crystal; space group; functional; result
Ag3MnO4; C2/m; r2SCAN+U; formation energy per atom -0.78 eV atom⁻¹
GaRhSe3 (gallium rhodium selenide); #11; r2SCAN+rVV10 shifted to the HSE06 gap; "principal index of refraction at λ = 589 nm with vibration direction 41° from c 3.74; refractive index at 589 nm for light polarized along b 4.21; refractive index n at 49° from [100] (λ = 589 nm) 4.56"
LiLa2OsO6; P21/c; r2SCAN; "first-order pressure coefficient of the electronic gap -19.5 meV/GPa; calculated volumetric deformation potential of the energy gap 2.00 eV; calculated direct-gap volume deformation potential aV 2.00 eV; d(log moment)/d(log volume) 0.16; bulk modulus (K) 103 GPa"
La3Cu4Zn2; C2/m; r2SCAN; "shear modulus of elasticity 13.7 GPa; Young's modulus (Y) 38.4 GPa; Poisson ratio 0.40; theoretical density 6.93 g/cm^3; bulk modulus (K) 60.4 GPa; AU 0.35"
C24H20I2N4O10; #2; HSE06; calculated Eg 2.20 eV
C7H16N6O3; #2; r2SCAN+rVV10 shifted to the HSE06 gap; "absorption threshold for vertical transitions at α = 1 μm⁻¹ 4.04 eV; calculated blueshift of the absorption onset from the bandgap 0.01 eV; absorption threshold for vertical transitions at α = 10 μm⁻¹ 4.26 eV; linear absorption coefficient (direct transitions, 589 nm) 0.00 per μm; ideal solar cell efficiency η (thickness L = 0.5 μm, direct absorption) 0.0 %"
Zr3Pd4P4 (zirconium palladium phosphide); #6; r2SCAN; "ε2 at 0.5 eV excluding the intraband (Drude) term 18; ε2 at 0.75 eV excluding the intraband (Drude) term 22; ε2 at 1 eV excluding the intraband (Drude) term 26; ε2 at 1.25 eV excluding the intraband (Drude) term 24; ε2 at 1.5 eV excluding the intraband (Drude) term 25; ε2 at 2 eV excluding the intraband (Drude) term 22"
C14 Laves phase LuRe2; -; r2SCAN; "Lu 5d orbital occupancy per atom 2.3; mean energy of the filled lutetium 5d states measured from the Fermi level -2.48 eV; Lu 4f orbital occupancy per atom 14; mean energy of the filled lutetium 4f states measured from the Fermi level -4.14 eV; Re 5d orbital occupancy per atom 5.9; mean energy of the filled rhenium 5d states measured from the Fermi level -2.92 eV"